Simulation summary

crystal; space group; case; theory; result
ordered CsBr₀.₅I₀.₅; P4/mmm; -; PBEsol; volume per atom 42 Å^3/atom
ordered SnS₀.₅Se₀.₅(100); Pmn2₁; 6.2 Å thick film; PBEsol; E_vac − E_VBM 5.2 eV